r²SCAN run on C₆Ca [R3̄m, no. 166] finished: resistivity times mean free path along worst axis = 31.5 ×10⁻¹⁶ Ω m²
r²SCAN run on AuGa₂Mg₆ [Immm, no. 71] finished: resistivity times mean free path along worst axis = 19.5 ×10⁻¹⁶ Ω m²
r²SCAN run on CuIrY [Imma, no. 74] finished: resistivity times mean free path along worst axis = 17.8 ×10⁻¹⁶ Ω m²
r²SCAN run on Cr₆ScSi₆ [P6/mmm, no. 191] finished: resistivity times mean free path along worst axis = 15.5 ×10⁻¹⁶ Ω m²
r²SCAN run on Ti2NiPt [Pmmn] finished: resistivity times mean free path along worst axis = 45.8 ×10⁻¹⁶ Ω m²
r²SCAN run on B₆ScZr₂ [P6/mmm, no. 191] finished: resistivity times mean free path along worst axis = 17.1 ×10⁻¹⁶ Ω m²
r²SCAN run on Ge₄Y₂Zn₃ [Cmce, no. 64] finished: resistivity times mean free path along worst axis = 39.8 ×10⁻¹⁶ Ω m²
r²SCAN run on CoRu4Ga5 [P4/mmm] finished: resistivity times mean free path along worst axis = 13.4 ×10⁻¹⁶ Ω m²